Compound; System; Method; Remark; Reaction energy at infinite separation of the adsorbed species [eV]
reaction Rh(Me-amd)(CO)2* + O* → Rh(CO)2* + CH3NC(CH3)(O)NCH3* on Rh(111); Me-amd: N,N'-dimethylacetamidinate; rev-vdW-DF2; this method puts whole depositions too far uphill; 0.89
bond cleavage in adsorbed SiCl₃N(C(CH₃)(NCH(CH₃)₂))(CH(CH₃)₂) yielding the adsorbates SiCl₂N(C(CH₃)(NCH(CH₃)₂))(CH(CH₃)₂) and Cl on NiSi(111) with mixed Ni/Si termination; -; r²SCAN+rVV10//rev-vdW-DF2; "not checked against measurements; a lower, chelated state may have been missed"; -1.78
the reaction N(CH3)3* → CH3N(CH2)CH3* + H* on Al-terminated Al3Ti(110); -; optB88-vdW//rev-vdW-DF2; not checked against measurements; 0.28
*Al(CH₃CH(CH₂)CH₃)3 + *CuI → *Al(CH₃CH(CH₂)CH₃)3I + *Cu over θ-CuAl₂(001) (Al-terminated); -; RPBE//rev-vdW-DF2; "this method puts whole depositions too far uphill; the surface itself rearranges"; 0.31